DFT results

[PBE] Mn5FeAs4 in Cmc21: cell volume per atom = 14 Å3/atom
[PBEsol] Co2 Ni1 Ru1 Si8 in No. 123: computed energy gap = 0.0 eV
[SevenNet-0 (machine-learned potential)] CSi5 in P-6m2, +1% biaxial strain in the (0001) plane: total energy per atom referenced to zero strain = 1.433 meV/atom, average in-plane stress (tensile positive) = 1.400 GPa
[r²SCAN] Nb2CSb MAX phase in P63/mmc (remark: without LO-TO splitting): maximum zone-center phonon frequency (no LO-TO splitting) = 586 cm^-1
[r²SCAN] Au6 B1 Si2 in No. 189: N(E) within ~0.2 eV of EF = 0.268 states/eV per atom
[PBE] Ti12BCSi4 in P-62m, -1.6% biaxial strain in the (0001) plane: N(E) within ~0.4 eV of EF = 0.619 states/eV per atom, total energy per atom referenced to zero strain = 7.779 meV/atom, average in-plane stress (tensile positive) = -5.294 GPa
[HSE06@PBE] Cl6 Na1 Nb1, 2D sheet: conduction band minimum below the vacuum level = 4.6 eV
[PBE] HfZrO4 in Cmmm (remark: doubtful: it includes the strain energy of another functional's geometry): energy relative to the C2/m phase = -40.88 meV/atom
[MACE-MPA-0 (machine-learned potential)] Zr2GeSiO8 in C2: formation energy = -2.8 eV/atom
[revPBE] Ge7Si in P3m1: computed minimum direct energy gap = 0.145 eV
[SevenNet-l3i5 (machine-learned potential)] LuYAg6 in R-3m: stiffness matrix element C11 = 95.31 GPa, stiffness matrix element C12 = 62.50 GPa, stiffness matrix element C13 = 57.97 GPa, stiffness matrix element C33 = 87.51 GPa, stiffness matrix element C44 = 5.34 GPa
[PET-OMat-S (machine-learned potential)] C1 Hf2 N3 Zr2 in No. 166: frequency of the lowest Γ-point optical mode (negative values denote imaginary frequencies) = 94.53 cm^-1
[PBE] K2CdSe2O6 in R-3m, +1% biaxial strain in the (0001) plane: strain perpendicular to the (0001) plane = -0.650 %
[PET-MAD-S 1.6 (machine-learned potential)] Al1 B3 N4 in No. 44 (remark: doubtful: it includes the strain energy of another functional's geometry): formation energy = -1.0 eV/atom
[LDA] SrHfO3 in R3m: electron effective mass = 0.48 m_0
[PBEsol] Se2 Sn1 Te2 Zr1 in No. 10: N(E) within ~0.2 eV of EF = 0.378 states/eV per atom